First-principles data

At the PET-MAD-S 1.6 (machine-learned potential) level, Li2ThGeSe4 (space group P2/m) shows a K<sub>0</sub> of 41 GPa.
At the SevenNet-0 (machine-learned potential) level, DyTi<sub>2</sub>Co<sub>2</sub> (space group I4/mmm) (remark: doubtful: it relaxed to a cell whose proportions differ from the given one's by over 8%) shows a K<sub>0</sub> of 129 GPa.
At the MACE-MPA-0 (machine-learned potential) level, Ti<sub>3</sub>Ru (space group Immm) shows a K<sub>0</sub> of 162 GPa.
At the PBEsol level, RuAl<sub>7</sub> (space group P2/m) shows a K<sub>0</sub> of 109 GPa.
According to optPBE-vdW, barium hexafluoroplatinate (space group R-3m) has a K<sub>0</sub> of 55 GPa.
At the PET-OMAD-S (machine-learned potential) level, ScYN<sub>2</sub> (space group Pmmn) shows a K<sub>0</sub> of 175 GPa.
According to PBEsol, Hf3TiC2Si2 (space group P3m1) has a K<sub>0</sub> of 172 GPa.
According to PBEsol, YK<sub>2</sub>BiSeS<sub>3</sub> (space group Pm) has a K<sub>0</sub> of 42 GPa.
According to rVV10, Sb<sub>4</sub>AsPS<sub>4</sub> (space group Cm) has a K<sub>0</sub> of 34 GPa.
At the HSE06 level, Li<sub>3</sub>PTe<sub>4</sub> (space group P-43m) shows a K<sub>0</sub> of 7 GPa.
According to EAM (force field), AuCu<sub>7</sub> (space group Fm-3m) has a K<sub>0</sub> of 110 GPa.
At the PBEsol level, Al<sub>2</sub>ZrTi (space group P4mm) shows a K<sub>0</sub> of 106 GPa.